Simulation summary

r²SCAN run on hexagonal ScBe2 (P6/mmm) finished: total magnetic moment per atom = 0.00 Bohr magnetons per atom
G0W0 from r2SCAN, with spin-orbit coupling where it matters, at 300 K run on TiSn5O12 (Pc), start: r²SCAN, carriers: electrons finished: m*_DOS (electrons, G0W0) = 0.43 mₑ
HSE06 run on cubic As2Se3 (Ia-3) finished: theoretical smallest direct band-gap energy Eg,dir = 2.01 eV; vs experimental value: As2Se3 (phase not stated): smallest direct gap 2.0 eV (single crystal, 300 K, optical absorption)
r²SCAN run on monoclinic MgZnCl4(113) slab (P2/m) finished: surface energy per unit area = 0.13 J/m2
r²SCAN run on rhombohedral Sc3S4 (R-3m) finished: volume per atom = 20.7 Å^3/atom
Boltzmann equation in r2SCAN run on Cs3SrBiZrTe3 (P21) finished: off-diagonal share of κ_lat at 300 K with the r2SCAN meta-GGA = 36 %, κL,max/κL,min at 300 K (r2SCAN, BTE) = 1.05, lattice thermal conductivity along the least conductive direction at 300 K (BTE, r2SCAN) = 0.27 W/mK, average frequency-normalised phonon broadening at 300 K at the r2SCAN level = 5.5 %, direction-averaged lattice contribution to the thermal conductivity at 300 K from Boltzmann transport theory at the r2SCAN level = 0.28 W/mK
HSE06 run on tetragonal RbBa2GeO4F (I4/mcm) finished: theoretical band gap Eg = 5.66 eV
PBEsol run on orthorhombic Li5Ge3Sb (Amm2) finished: volume per atom = 17.1 Å^3/atom